Calculated properties

Q: What does B3LYP-D4/C-PCM with no outer waters give for the aqueous [Ti(OH)$_3$(H$_2$O)$_3$]⁺ ion (distorted octahedral, S = 0)?
A: The shortest bond length from Ti to hydroxide is 1.815 Å, the longest bond length from Ti to hydroxide is 1.823 Å, the shortest bond length from Ti to water is 2.198 Å and the longest bond length from Ti to water is 2.219 Å.